DFT results

## In7Pt4Y3 in #12
DFT (r2SCAN) results
computed band gap with SOC: 0.00 eV

## NbInBiO6 in #102
hybrid DFT (HSE06) results
computed band gap with SOC: 0.00 eV

## Sr2PdAu in P21/m
DFT (r2SCAN) results
computed band gap with SOC: 0.00 eV

## Au5Zn3 in Immm
DFT (r2SCAN) results
computed band gap with SOC: 0.00 eV

## Yb3Rh4Ge13 in Pm-3n
DFT (r2SCAN) results
computed band gap with SOC: 0.00 eV

## AlIr2Sc in #123
DFT (r2SCAN) results
computed band gap with SOC: 0.00 eV

## Pd2RhSb in F-43m
DFT (r2SCAN) results
computed band gap with SOC: 0.00 eV

## CrTa2 in #139
DFT (r2SCAN) results
computed band gap with SOC: 0.00 eV

## InAuAgBa in #160
DFT (r2SCAN) results
computed band gap with SOC: 0.00 eV

## Sn2MgScBa in #119
DFT (r2SCAN) results
computed band gap with SOC: 0.00 eV

## NaPtTeO6 in P-31c
DFT (r2SCAN) results
computed band gap with SOC: 0.00 eV

## Rb2K3TeO6 in C2/m
DFT (r2SCAN) results
computed band gap with SOC: 0.00 eV